First-principles data

formula  symmetry  experiment  functional  compression modulus [GPa]
BN  P6̄m2, No. 187  BN (cubic, F-43m): bulk modulus = 370 GPa  r²SCAN+rVV10  146
BaThBr₆  Pmma, No. 51  -  r²SCAN+rVV10  30
Zn₃AsP  P2₁/m, No. 11  -  r2SCAN meta-GGA  40
BaYMgNbO₆  P1, No. 1  -  r2SCAN meta-GGA  140
MgCrVS₄  Imma, No. 74  -  r2SCAN meta-GGA  86
Ba₂Au₃Ge  Pmm2, No. 25  -  r2SCAN meta-GGA  51
Mg₂Rh₅B₂P  P4/mbm, No. 127  -  r2SCAN meta-GGA  211
ZnC6H2O4N2·2H2O  P-1  -  r²SCAN+rVV10  32
Zn₂SnSiN₄  I4̄, No. 82  -  r2SCAN meta-GGA  180
V₃Mo₂Ru  Cmmm, No. 65  -  r2SCAN meta-GGA  251
Hf₄SiC₂As  P6̄m2, No. 187  -  r2SCAN meta-GGA  174
Ca₂PdAu  Fm3̄m, No. 225  -  r2SCAN meta-GGA  57
Na₃BiO(OH)₄·2H₂O  P1̄, No. 2  -  r²SCAN+rVV10  34
Ga₅Al₂  C2/c, No. 15  -  r2SCAN meta-GGA  63
Y₃Ag₂Al  P4/mmm, No. 123  -  r2SCAN meta-GGA  70
CoIr₂Zn  R3m, No. 160  -  r2SCAN meta-GGA  254
SrMg₃In₂  C2/m, No. 12  -  r2SCAN meta-GGA  37
ScAl  Pbam, No. 55  -  r2SCAN meta-GGA  80
CaFeInO₄  Cmcm, No. 63  -  r²SCAN+U  107
Ti₄PSe₅  C2/m, No. 12  -  r2SCAN meta-GGA  69
Mn₂FeIr  I4̄m2, No. 119  -  r2SCAN meta-GGA  157
Mn3Co3Ga2  Pmmm  -  r2SCAN meta-GGA  103
Ba6UO8  Fm-3m  -  r²SCAN+U  70
Cd5TeSe4  P3m1  -  r²SCAN+rVV10  51